DFT results

We ran r2SCAN+rVV10 on a neutral Tl vacancy in cubic perovskite TlMnCl3 (space group Pm-3m, cubic) (relative to the pure elements, supercell of 30 atoms) and found that its defect formation energy is 2.85 eV.
We ran optB88-vdW on Pt2AuAg8 (space group C2/m, monoclinic) and found that its density of electronic states g(E) within roughly 0.4 eV on either side of the Fermi level is 0.330 states/eV per atom.
We ran HSE on the (110) surface of BeCdSe2 (space group I-42d) (6.0 Å film) and found that its ionization energy is 6.55 eV.
When ScIrAu2 (space group P4/mmm, tetragonal) is calculated with GGA-PBEsol, the density of electronic states g(E) within roughly 0.4 eV on either side of the Fermi level is 0.189 states/eV per atom.
When a CoCr2Se4(1 1 0) slab (space group C2/m, monoclinic) (10.2 Å thick) is calculated with GGA-PBEsol (remark: doubtful), the work function φ is 4.96 eV.
When Si substituting for Ga in Ti6Ga2C (space group Fm-3m) (1 in 8) is calculated with GGA-PBEsol, the lattice parameter a is 8.091 Å, the average bond length at the dopant site (12 nearest neighbors) is 2.798 Å and the change in cell volume per atom is -0.426 %.
We ran r²SCAN on Ag3TeSe4 (space group Pmn21, orthorhombic) and found that its lattice parameter a is 8.788 Å, its b-axis lattice constant is 7.290 Å, its length of lattice vector c is 6.987 Å, its ρ is 5.692 g/cm^3, its average distance from each atom to its closest neighbor is 2.605 Å and its smallest interatomic separation is 2.591 Å.
When an ordered GaP0.5Sb0.5(1 1 0) slab (space group I-42d, tetragonal) (12.3 Å thick) is calculated with r2SCAN+D3(BJ), the ionization energy is 5.08 eV.
When a neutral Ga vacancy (site 1 of 8) in ordered GaSe0.375S0.625 (space group P1, triclinic) (relative to the pure elements, supercell of 32 atoms) is calculated with PBEsol+D3 (remark: doubtful: it includes the strain energy of another functional's geometry), the defect formation energy is 3.56 eV.
When a NiAl6(10-10) slab (space group R-3, rhombohedral) (10.5 Å thick) is calculated with DFT-LDA (remark: doubtful: it includes the strain energy of another functional's geometry), the surface energy is 1.12 J m⁻².
We ran AM05 on a Pb-on-Sc substitution in YScIn2N4 (space group P2/m, monoclinic) (site fraction 1/4) (remark: doubtful: it includes the strain energy of another functional's geometry) and found that its energy of substitution is 5.99 eV.
When a Ru-on-Ir substitution (11-fold site) in Mg2Ta2Ir3 (space group R-3m, rhombohedral) (site fraction 1/12) is calculated with r²SCAN, the energy of substitution is 0.85 eV.
We ran vdW-DF-C09 on a Ti3TaSn2(10-10) slab (space group P-3m1, trigonal) (16.1 Å thick) (remark: doubtful: it includes the strain energy of another functional's geometry) and found that its surface energy is 2.09 J m⁻².
We ran PET-OMat-S (machine-learned potential) on KFeS3 (space group R-3m, rhombohedral) and found that its bulk modulus is 30 GPa.
We ran r²SCAN on Zr3Mn3Ge2Si (space group P-62m, hexagonal) (remark: doubtful; without LO-TO splitting) and found that its top zone-centre optical mode is 384 cm⁻¹.
When a neutral H vacancy in VTe2H (space group R3m) (28-atom cell) is calculated with TM, the net spin magnetization integrated over the cell is 1 μB and the max. atomic spin moment m_s is 0.337 μB.